Computed values

compound & case & functional & remark & lower limit of the common logarithm of the W(110)-to-Si3N4 uptake-rate ratio at 250 °C & lower limit of the common logarithm of the W(110)-to-Si3N4 uptake-rate ratio at 400 °C & lower limit of the common logarithm of the W(110)-to-Si3N4 uptake-rate ratio at 550 °C & upper limit of the common logarithm of the uptake rate on W(110) divided by that on Si3N4, 250 °C & upper limit of the common logarithm of the uptake rate on W(110) divided by that on Si3N4, 400 °C & upper limit of the common logarithm of the uptake rate on W(110) divided by that on Si3N4, 550 °C \\
\hline
bare W(110) vs. amorphous Si3N4 (4.3 nm⁻² NH2, 4.3 nm⁻² NH) & initial uptake of MoCl5 after the inhibitor 3-hexyne (100 Pa; a full layer wherever it stays), precursor at 10 Pa & transition-state theory on rev-vdW-DF2//r²SCAN+rVV10 (no better than guessing on published processes) & this method missed its lab check on sticking probabilities; first steps on ideal surfaces, not a film's selectivity; one patch of a glass that a learned potential made; the limits are for a further step that takes 1 s or no time; the slab has a lower form; this approach missed its lab check on selectivity; uptake on Si3N4 may be too high; uptake on W(110) is rough & -19.0 & -18.2 & -18.2 & -11.7 & -9.6 & -7.7 \\